Calculated properties

formula, space group, case, theory, lowest zone-center optical phonon frequency (negative if imaginary) [cm-1]
As2Se3, -, "atomically thin sheet, biaxially strained in plane by +2.4%", r2SCAN, 33.73
CO2, Pnma, at p = 3 GPa, HSE06+D3, 55.29
AlCrNi6, P4/mmm, -, MACE-MPA-0 (machine-learned potential), 142.3
Co2Fe3, C2/c, -, PBEsol, 175.8
CTe2, Cmce, at 3 GPa, r2SCAN+D3(BJ), 43.02
Pb4ZnS4Se, R3m, -, MACE-MPA-0 (machine-learned potential), -41.11
Pd2Pt6Zr, Imm2, -, PET-MAD-S 1.6 (machine-learned potential), 87.07
HfN2Zr, P3m1, -, PET-OMat-S (machine-learned potential), 68.03